DFT results

Al3Sc (Pm-3m), dissolved Ru, rich limits set by the pure elements or spontaneous vacancies, ignoring other compounds by PBEsol on r²SCAN geometries (remark: the same calculation in r2SCAN missed its lab check) => Al-rich equilibrium activation enthalpy of diffusion via V_Al, with its most stable site as the zero of energy 3.60 eV, equilibrium activation energy for diffusion by the Al vacancy mechanism, relative to its most stable site (Sc-rich limit) 2.97 eV